First-principles data

compound	space group	case	functional	remark	result
third transition state in the aqueous oxidation of the Si-Ge bond of SiH2(OH)-GeH3 (a cluster model of SiGe) by peracetic acid	-	3 further explicit waters, etchant at 1 mol/L, multistep oxidation; at this point: Si-O forms, Ge-O forms, Si-Ge breaks and O-O breaks	B3LYP-D4/C-PCM	-	Si–Ge_LG distance (LG: leaving group) 2.507 Å; imaginary frequency magnitude 493 cm⁻¹; d(Si–O) of the forming bond 2.847 Å; ∠(incoming group···central atom–leaving group) 104 °
tetragonal PtSrGe3	I4mm	r2SCAN-relaxed structure	HSE06 + Boltzmann transport with a constant mean free path	not checked against measurements	[ρ(B) − ρ(0)]/ρ(0) (orbital, B ⊥ J, mean of three axes, Bλ = 100 T nm) 1.6 %; [ρ(B) − ρ(0)]/ρ(0) (orbital, B ⊥ J, mean of three axes, Bλ = 1000 T nm) 39 %; orbital magnetoresistance with field parallel to current (average of three axes, B times mean free path = 100 T nm) 0.64 %; orbital magnetoresistance with field parallel to current (average of three axes, B times mean free path = 1000 T nm) 13 %
two-step (AB) thermal ALD of Mo on single-crystal Mo(321), A = MoO2I2, B = CH3OH	-	doses: 10 Pa for 2 s then 100 Pa for 10 s, with 5 s purges	a mean-field microkinetic model on rev-vdW-DF2 (worse than guessing on published processes)	this model missed its lab check; every site acts as a step edge in the model; saturation is unsure, as dense layers rebuild the surface; no growth of Mo, with solid MoO2 favoured; that may be false, as this functional puts deposition too far uphill	net Mo deposition per ALD cycle at 100 °C 0.00 atoms/nm²; net Mo deposition per ALD cycle at 400 °C 0.00 atoms/nm²
orthorhombic CuS2	Pnnm	-	RPBE	not checked against measurements	ħ²ω_p² (Drude, E ∥ a) 28.2 eV²; b-axis Drude plasma energy squared 17.0 eV²; squared Drude plasma frequency (ħω_p)² along c 20.1 eV²